| crystal | symmetry | case | functional | remark | result |
|---|---|---|---|---|---|
| bare WC(0001), ending in W | - | etch step HCl(g) → Cl (on 3 W) + H (on 3 W) (HCl breaking its H-Cl bond), 0.88 nm² cell | RPBE//r2SCAN+rVV10 | not checked against measurements | ΔE_rxn (separated reactants → product) -2.26 eV |
| amorphous InGaZnO4 (cooled at 270 K/ps) | - | O atom (bonded to 1 In, 1 Ga and 2 Zn; to 1 Ga and 2 Zn without the defect; 2.69 Å from the defect) at interstitial H (charge -1; as H on metal; nearest metals Zn at 1.6 Å, In at 1.9 Å, Zn at 2.9 Å, In at 3.1 Å and Ga at 3.2 Å) | HSE06 on r2SCAN geometries | such values missed their lab check; a learned potential made the glass; usually not the lowest form at this charge | NQCC C_Q for ¹⁷O -4.46 MHz |
| AlCpI2 adsorbed on Al-terminated γ-TiAl(110) | - | - | RPBE//rev-vdW-DF2 | the same calculation in rev-vdW-DF2 missed its lab check; some starts fell apart, so it may be short-lived | E_ads (negative if bound) -0.57 eV; formation energy referenced to solid Al and gas-phase CH₄, HI and H₂ 4.05 eV |
| non-crystalline Al₂O₃ with 7.2 surface OH groups per square nanometer | - | reaction O-H* + AlMe3 → O-AlMe2* + CH4 (AlMe3 = trimethylaluminium) at a full inhibitor layer of aniline (bound by aniline + OH* → C6H6N* + H2O; 4.5 per nm²), less one molecule per cell,, in-plane cell area 1.11 nm², pressure of the gas 10 Pa | transition-state theory on ωB97M-V//r2SCAN+rVV10 | not checked against measurements; one patch of a glass that a learned potential made; the slab has a lower form; with estimated vibrations | log10 of the net turnover frequency in s⁻¹ at 150 °C, neglecting competing reactions -4.9; log10 of the net turnover frequency in s⁻¹ at 250 °C, neglecting competing reactions -4.0; log10 of the net turnover frequency in s⁻¹ at 350 °C, neglecting competing reactions -3.8 |
| polar orthorhombic (Pca21) ZrO2 with Se on 1.56% of the anion sites | - | stress-free, Zr32O63Se cell, single domain, axis 1 the long one and 3 along the polarization as counted from fluorite | LDA | not checked against measurements | C11 388 GPa; C22 373 GPa; C33 353 GPa; C23 131 GPa; C13 122 GPa; C12 168 GPa |
| aqueous cleavage of the Si-O bond of Si(OH)-O at a corner of the cage Si4O6, whose other corners bear H (a cluster model of SiO2) by OH⁻ | - | 3 extra explicit H2O, [etchant] = 1 M, associative pathway | r2SCAN-D4/SMD//B3LYP-D4 | this method missed its lab check | G_rel of the reactant complex (RC) at 25 °C, with the infinitely separated reactants set to zero -37.2 kJ mol⁻¹; relative Gibbs free energy of TS1 (Si-O bond forming and 2 H transfers, 25 °C, separated reactants set to zero) 23.0 kJ mol⁻¹; free energy ΔG of the reaction intermediate referenced to infinitely separated reactants (adduct, 25 °C) -25.5 kJ mol⁻¹; relative free energy of TS2 at 25 °C (Si-O cleavage, separated reactants taken as zero) -18.9 kJ mol⁻¹; ΔG of the product complex vs. separated reactants (25 °C) -103.7 kJ mol⁻¹ |
| Si | - | tungsten interstitial (Wᵢ), in the lowest-energy configuration along its migration path | HSE06 | the same calculation in r2SCAN missed its lab check | lowest of the three principal elastic dipole components, charge +1, Fermi level pinned to the VBM (positive = lattice dilation) 2.7 eV; intermediate principal value of the elastic dipole tensor (positive = expansive) for charge state +1, Fermi level at the VBM 2.7 eV; maximum principal elastic dipole, charge +1, EF − E_VBM = 0 (positive for expansion) 3.3 eV |
| gas-phase dissociation ZnEtPh⁺ → ZnPh⁺ + C2H5 | - | - | ωB97M-V//ωB97X-D3(BJ) | not checked against measurements | dissociation energy at 0 K 1.56 eV |
| substrate-free MoS₂ monolayer with sulfur vacancies on 1/16 of its top-face S sites and adsorbed HF | - | adsorbed without dissociation, 0.72/nm² | RPA@PBEsol//r2SCAN+rVV10 | not checked against measurements | adsorption energy E_ads (negative = exothermic) -0.07 eV |
| indium zinc oxide (amorphous, 2 In per 1 Zn) | - | O atom (bonded to 3 In and 1 Zn at 1.98 to 2.22 Å), quenched sample no. 2, free of defects | HSE06 on r2SCAN geometries | such values missed their lab check; a learned potential made the glass | NQCC C_Q for ¹⁷O -1.86 MHz |
| O substituting for one Ru atom at a depth of 2.2 Å in Ru/Si-terminated RuSi(110) (CsCl structure) | - | O moves off-site on relaxation | BEEF-vdW on rescaled rev-vdW-DF2 geometries | the same calculation in rev-vdW-DF2 missed its lab check on pure metals; metastable, as the impurity lies over 1 eV lower away from the site | substitution energy of O for Ru (O referenced to gas-phase H₂O minus H₂, Ru to solid Ru) 3.53 eV; segregation energy relative to the equivalent site 4.2 Å below the surface (negative if this site is favored) -0.37 eV |
| CHNH* → CNH* + H* on the Si-terminated Mo₅Si₃(110) surface | - | - | harmonic transition-state theory on optB88-vdW//rev-vdW-DF2 | the same calculation in rev-vdW-DF2 missed its lab check on barriers; the barrier may be too low, as DFT didn't follow the whole path; a much lower path may exist | log10(k1/s⁻¹), forward step, T = 200 °C 3.0; log10(k1/s⁻¹), forward step, T = 300 °C 5.1; log10(k1/s⁻¹), forward step, T = 400 °C 6.6; log10 of the reverse rate constant in s⁻¹ at 300 °C, per site at unit coverages 6.2 |
| α-cristobalite SiO₂(101) surface with 2.4 OSi(CH3)3 and 2.4 OH groups per nm² | - | C atom (in C4H8O; bonded to 2 H and 2 C; one of 2 alike) of reacted butanal (turned into C5H11O (with CH3 from the slab, on Si)), adsorbed at a surface density of 0.61 × 10¹⁴ per cm² | HSE06 ΔSCF on r2SCAN+rVV10 geometries | its lab check passed, but had no case like this; one of several forms of this termination; other products may be lower | EB(C 1s) (adsorbate-free surface E_vac = 0, calibrated to one experimental line) 289.69 eV |
| gaseous InH2F | - | - | r2SCAN+rVV10 | - | energy change on forming the dimer from two monomers, per dimer -2.16 eV |
| reaction in water of the HF₂⁻ anion with the silicon nitride model compound Si(NHSiH₃)(OH)₂-NHSiH₃ to break the Si–N bond | - | 3 extra explicit H2O, [etchant] = 1 M, associative pathway | ωB97M-V/SMD//B3LYP-D4 | this method missed its lab check | G_rel of the reactant complex (RC) at 25 °C, with the infinitely separated reactants set to zero 10.4 kJ mol⁻¹; Gibbs free energy of the first transition state (Si-F bond formation) relative to the separated reactants at 25 °C 54.4 kJ mol⁻¹; free energy ΔG of the reaction intermediate referenced to infinitely separated reactants (adduct, 25 °C) 1.9 kJ mol⁻¹; relative free energy of TS2 at 25 °C (Si-N cleavage, separated reactants taken as zero) 5.4 kJ mol⁻¹; ΔG of the product complex vs. separated reactants (25 °C) -11.5 kJ mol⁻¹ |
| Al1 N1 | #186 | wurtzite-type, uniaxial deformation normal to (0001) without Poisson relaxation | r2SCAN | - | length of the most stretched Al–N bond at 0% tensile strain 1.899 Å; length of the most stretched Al–N bond at 1.2% tensile strain 1.911 Å; length of the most stretched Al–N bond at 3% tensile strain 1.932 Å; length of the most stretched Al–N bond at 6% tensile strain 1.974 Å; length of the most stretched Al–N bond at 9% tensile strain 2.026 Å; length of the most stretched Al–N bond at 12% tensile strain 2.095 Å |